With DFT-r2SCAN, we obtain for intermetallic Y3MgRh8 [R3m] a bulk elastic modulus of 166 GPa. Calculations on intermetallic W4Cr3 [P6/mmm] with DFT-r2SCAN yield a bulk elastic modulus of 305 GPa. Calculations on Ba1 C2 F6 O6 S2 [C2/c] with r²SCAN+rVV10 yield a bulk elastic modulus of 16 GPa. With r²SCAN+U, we obtain for trirutile Cr2WO6 a bulk elastic modulus of 233 GPa.